Calculated properties

Task: estimate the RPBE result for Mo substituting for Cu at the (211) twin boundary of θ-CuAl2 (solute concentration per unit boundary area: 1.36 nm⁻²) (remark: not checked against measurements; may include another fault beside the boundary).
Answer: segregation energy at the most favourable site relative to the corresponding bulk CuAl2 site, negative if bound -0.63 eV